* HfGaGe (space group Cmcm), (131) surface, slab: large: RPBE E_ad of O using RPBE -1.346 eV
* MoNiP (space group P-62m), (11-21) surface: RPBE E_ad of O using RPBE -1.03 eV, E_ad of N using RPBE -1.10 eV, RPBE adsorption energy of N relative to that of O -0.066 eV
* GdMg3Ni8 (0001) surface (space group No. 160): RPBE E_ad of O using RPBE -1.10 eV, RPBE-calculated adsorption energy E_ads for OH -1.37 eV, RPBE-calculated ΔE_ads(O) − ΔE_ads(OH) 0.27 eV
* ErAsSe (space group P4/nmm), (001) surface: RPBE E_ad of O using RPBE 1.17 eV, RPBE-calculated adsorption energy E_ads for CO -0.22 eV, RPBE-calculated ΔE_ads(O) − ΔE_ads(CO) 1.39 eV